{"formula": "NH3 adsorbed on Ru(0001) precovered with 5.9 N per nm²", "case": "1.02 nm² cell", "xc": "rev-vdW-DF2", "remark": "this method missed its lab check on clean surfaces", "binding energy to the surface (negative if bound) [eV]": -1.55, "change in E_ads with respect to the pristine surface (positive = less strongly bound) [eV]": -0.36}
{"formula": "SiMe3(OMe) adsorbed on TiN(111), with a full layer of O in the places of the next N, and H on one O in three", "case": "molecular adsorption, coverage 1.08 nm⁻²", "xc": "r2SCAN+rVV10", "remark": "not checked against measurements; an idealized termination", "ΔE_ads (negative means binding) [eV]": -0.90}
{"formula": "GaMe3 adsorbed on Si(111), with one CH3 on each top Si atom", "case": "coverage 0.87 per nm², intact", "xc": "ωB97M-V//r2SCAN+rVV10", "remark": "not checked against measurements", "ΔE_ads (negative means binding) [eV]": -0.47}
{"formula": "HNEtMe adsorbed on fluorinated monoclinic HfO2(-111), with 18.3 F per nm²", "case": "molecular adsorption, coverage 0.76 nm⁻²", "xc": "HSE06-D3//r2SCAN+rVV10", "remark": "not checked against measurements; the surface is metastable, as it has a lower form; a bond of the surface opens", "ΔE_ads (negative means binding) [eV]": -1.50}
{"formula": "atomic chlorine on the bare MgO(100) surface", "case": "0.71 adsorbates per nm²", "xc": "rev-vdW-DF2//r2SCAN+rVV10", "remark": "not checked against measurements", "ΔE_ads (negative means binding) [eV]": -1.47, "adsorption energy E_ads, with ½ E(Cl2) as the adsorbate reference [eV]": -0.05}
{"formula": "H2S adsorbed on AlN(10-10), with one OH on each top Al and one H on each top N", "case": "coverage 1.08 per nm², intact", "xc": "ωB97M-V//r2SCAN+rVV10", "remark": "not checked against measurements; the surface is metastable, as it has a lower form", "ΔE_ads (negative means binding) [eV]": -0.33}
{"formula": "SiHF3* on Si-terminated Mo5Si3(110)", "xc": "rev-vdW-DF2", "remark": "this method missed its lab check; some starts fell apart, so it may be short-lived", "binding energy to the surface (negative if bound) [eV]": -0.23, "formation energy E_f with respect to gaseous HF, SiH4 and H2 [eV]": -4.14}
{"formula": "C2H6 adsorbate on a clean Cu2O(111) substrate", "case": "molecular adsorption, coverage 0.81 nm⁻²", "xc": "RPBE-D3//r2SCAN+rVV10", "ΔE_ads (negative means binding) [eV]": -0.49}
{"formula": "MoO2Cl2 on the (321) surface of molybdenum precovered with 7.2 CH3 species per nm²", "case": "slab cell with a surface area of 1.11 nm²", "xc": "optB88-vdW//rev-vdW-DF2", "remark": "the same calculation in rev-vdW-DF2 missed its lab check on clean surfaces; the layer rearranges into a higher form than its reference, and a lower one may exist; the search may have missed a lower arrangement of the layer", "binding energy to the surface (negative if bound) [eV]": -3.72}
{"formula": "adsorption system of H2 on hydroxylated ZrO2(-111) (monoclinic phase), 4.5 bridging OH nm^-2", "case": "molecular adsorption, coverage 0.75 nm⁻²", "xc": "r2SCAN+rVV10", "remark": "not checked against measurements", "ΔE_ads (negative means binding) [eV]": -0.18}
{"formula": "AsH3 adsorbed on bare α-Al2O3(0001)", "case": "coverage 0.73 per nm², intact", "xc": "RPBE-D3//r2SCAN+rVV10", "remark": "not checked against measurements", "ΔE_ads (negative means binding) [eV]": -0.72}
{"formula": "HF adsorbed on Cl-terminated Ge(100)-(2×1) with one Cl per dimer atom", "case": "molecular adsorption, coverage 0.78 nm⁻²", "xc": "r2SCAN+rVV10", "remark": "not checked against measurements", "ΔE_ads (negative means binding) [eV]": -0.45}